| Formula | Symmetry | Method | Result | measured |
|---|---|---|---|---|
| ZrO2 | Imma | GGA-PBE | enthalpy of formation -3.28 eV per atom | ZrO2 (phase not stated): formation enthalpy -1100 kJ/mol (298 K) |
| Gd6MnBi2 | P-62m | r²SCAN | incompressibility 53 GPa | - |